Calculated properties

The (010) surface of GaAlS3 in Pnma (7.1-Å-thick slab) was studied in SCAN, where its computed band gap equals 3.13 eV. Within GGA-PBEsol, InGa3P2As2 in Cm is found to have a reciprocal of the direction-averaged inverse hole effective mass of 0.152 m0 and a formation energy referenced to the Pmc21 phases of In2PAs and Ga2PAs of 22.25 meV per atom. Within r²SCAN, Sr at the Ba position in Ba2Pd3Ga4Sn in C222 (1 of 6 replaced) is found to have an average DOS within approximately ±0.4 eV of the Fermi level of 0.483 states/eV per atom. Within SCAN+rVV10, Rb2IrClBr5 in I4mm is found to have a net magnetization of 0.11 μ_B/atom.